DFT results

At the vdW-DF3-opt2 level, the (10-10) surface of Cs3ClBr2 (P-3m1) (8.7 Å film) shows an ionization potential of 5.06 eV.
According to DFT-HSE06, Br4 Ni1 Tl2 (P4/mmm) has a volume of 35.6 Å³/atom.
At the DFT (LDA) level, a (001)-oriented rutile titanium(IV) oxide surface (5.9 Å film) shows an electron affinity of 4.24 eV. In the lab, TiO2 (rutile, P42/mnm) shows an electron affinity of 3.9 eV (approximate).
According to SevenNet-0 (machine-learned potential), a neutral O-site vacancy (next to 2 Pt and 1 Sn) in O4 Pt1 Sn1 (P2/m) (24-atom cell, from the pure elements) (remark: doubtful) has a formation energy of 1.88 eV.
At the PBEsol+DMFT level, a substitutional Cr impurity at the Cu site in cubic tricopper nitride (8.33% Cr) shows a largest lasting moment of a d shell in the paramagnet of 4.506 μB and a largest instantaneous moment of a d shell of 4.564 μB.
At the DFT-HSE06 level, a substitutional Cl impurity at the Te site (site 2 of 3) in a sheet of Ta2 Te3 (1 in 18) shows a work function of 4.80 eV.
At the DFT-r2SCAN level, a substitutional Pb impurity at the Al site in cubic titanium trialuminide (1 in 24) (remark: doubtful) shows a substitution energy of 2.17 eV.
According to DFT-HSE06, a (001)-oriented In4 Rh1 surface (P4/mmm) (6.0 Å film) (remark: doubtful: it includes the strain energy of another functional's geometry) has a surface energy of 0.68 J/m2.
At the DFT (LDA) level, Ni1 Sc1 Ti1 (P-62m) (remark: doubtful: it includes the strain energy of another functional's geometry) shows a formation energy of -0.34 eV/atom.
According to SevenNet-0+D3(BJ) (machine-learned potential), F1 In1 S4 Sb2 (C2/m) has a formation energy of -0.78 eV/atom.
At the DFT-r2SCAN level, Ag2 Au3 Cu1 Zn8 (Pm) shows a volume of 16.1 Å³/atom.
According to DFT-r2SCAN, a substitutional P impurity at the As site in zinc-blende indium monoarsenide (1 in 16) has a theoretical gap between filled and empty levels of 0.141 eV.
At the DFT-PBEsol level, Cu3 Ni3 Ti2 (R32) shows a density of states within about 0.2 eV of the Fermi level of 0.488 states/eV per atom, a shear modulus (Hill average) of 58.68 GPa, a Young's modulus (Hill average) of 159.0 GPa, an elastic constant C11 of 260.9 GPa, an elastic constant C12 of 134.9 GPa and an elastic constant C13 of 145.7 GPa.
At the revTPSS level, a substitutional Sn impurity at the Ga site in Ga1 N2 Sc1 (P3m1) (1 in 9) (remark: doubtful: it includes the strain energy of another functional's geometry) shows a substitution energy of 1.74 eV.
At the DFT-HSE06 level, MgCu2SiS2Te2 (Fmm2) shows a bulk modulus of 57 GPa.
According to DFT-r2SCAN, Cd1 Ga3 V1 Zn2 (C2/m) has a volume of 16.6 Å³/atom.